crystal	system	theory	remark	formation energy from the H-passivated site (charge +1) [eV]	formation energy from the H-passivated site (charge 0) [eV]	formation energy from the H-passivated site (charge -1) [eV]
near-interface N dangling bond back-bonded to three Al atoms in Al<sub>2</sub>O<sub>3</sub>/Al<sub>0.25</sub>Ga<sub>0.75</sub>N(0001)	in Al<sub>0.25</sub>Ga<sub>0.75</sub>N, 1.3 Å from interface 2 (Al<sub>2</sub>O<sub>3</sub> on N-face Al<sub>0.25</sub>Ga<sub>0.75</sub>N(000-1)), E<sub>F</sub> at the Al<sub>0.25</sub>Ga<sub>0.75</sub>N VBM, referenced to molecular H<sub>2</sub>	HISS	one site in one model; not checked against measurements	1.39	2.58	4.54
silicon dangling bond with three silicon back bonds near the interface of Hf<sub>0.5</sub>Zr<sub>0.5</sub>O<sub>2</sub> on SiO<sub>2</sub>/Si(001)	0.6 Å into the Si from interface 1, the upper (001) face of Si against SiO2, Fermi level at the VBM of Si, against H2 molecules	HISS	one site in one model; not checked against measurements	1.18	1.24	2.40
unsaturated bond on a Ga atom bonded to three N atoms, close to the interface of SiO<sub>2</sub> on the polar faces of GaN	in GaN, 0.6 Å from interface 1 (SiO<sub>2</sub> on Ga-face GaN(0001)), E<sub>F</sub> at the GaN VBM, referenced to molecular H<sub>2</sub>	r2SCAN	one site in one model; not checked against measurements	-1.23	1.00	3.90
Si dangling bond back-bonded to three C atoms near the SiO<sub>2</sub>/4H-SiC(11-20) interface	0.8 Å into the 4H-SiC from interface 1, Fermi level at the VBM of 4H-SiC, against H2 molecules	HISS	one site in one model; not checked against measurements	-0.16	1.69	5.02